{"compound": "rock-salt CaSe", "space_group": "Fm-3m", "method": "r2SCAN", "volume [Å^3/atom]": 26}
{"compound": "AlBeScC2", "space_group": "P2/m", "system": "(101)-oriented surface", "method": "r2SCAN", "specific surface energy [J/m^2]": 1.9}
{"compound": "NiNaF5", "space_group": "C2/c", "method": "r2SCAN", "ΔH_f [eV per atom]": -2.1}
{"compound": "SmNaTe2", "space_group": "R-3m", "method": "r2SCAN+rVV10", "calculated density [g/cm^3]": 5.50, "energy relative to competing phases [meV per atom]": -94}